At the r2SCAN level, an O vacancy near the interface of Al-doped HfO2/SiO2 on Si(001) (0.8 Å into the amorphous SiO2 from interface 2, the first interface of SiO2 with HfO2, total charge 0, reaction: Si-Si + H2O → Si-OH + H-Si) (remark: one path at one site in one model; an end point may not be fully relaxed; not checked against measurements) shows a forward reaction barrier of 1.56 eV, a barrier height for the reverse reaction of 2.86 eV and a ΔE_rxn of -1.30 eV.

At the transition-state theory with Eckart tunneling on PW6B95-D3(BJ)//ωB97X-D3(BJ) level, the gas-phase abstraction from the tantalum complex Ta(N(CH3)2)5 by H, yielding Ta(CH3NCH2)(N(CH3)2)4 and H2 (remark: not checked against measurements) shows a log10 k at 100 °C (high-pressure limit, k in cm³ molecule⁻¹ s⁻¹) of -10.8, a log10 k at 200 °C (high-pressure limit, k in cm³ molecule⁻¹ s⁻¹) of -10.7, a log10 k at 300 °C (high-pressure limit, k in cm³ molecule⁻¹ s⁻¹) of -10.7 and a log10 k at 400 °C (high-pressure limit, k in cm³ molecule⁻¹ s⁻¹) of -10.6.

According to rev-vdW-DF2, the band of the umbrella of CH3 bonded to O (one mode per cell) at the reacting site before the step OMe* + H* → MeOH (earlier: MeOH dissociates at a bond to H) on clean Rh(111) surface (1.0 nm² cell) (remark: such values missed their lab check in r2SCAN+rVV10) has a harmonic vibrational wavenumber ν̃ of 1395 cm^-1.

At the r2SCAN level, an O vacancy holding two H (charge 0) in In-Ga-Zn oxide (amorphous, 1:1:4 metal atomic ratio) (remark: not checked against measurements; a learned potential made the glass; with the core hole its sign may differ; some sites include a lasting rearrangement of the glass) shows an initial-state O 1s BE shift (avg. over O within 4 Å of the defect vs. same atoms without it, avg. of 6 sites) of 0.03 eV, an initial-state O 1s ⟨EB(with defect) − EB(without defect)⟩ over the same O atoms within 4 Å of the defect (minimum of 6 sites) of -0.06 eV, an initial-state O 1s binding energy shift (averaged over O atoms within 4 Å of the defect, relative to the same atoms in the defect-free structure, maximum of 6 sites) of 0.11 eV and an O 1s initial-state core-level shift, 1σ across 6 sites, per-site mean over O within 4 Å of the defect, relative to the same atoms without the defect of 0.06 eV.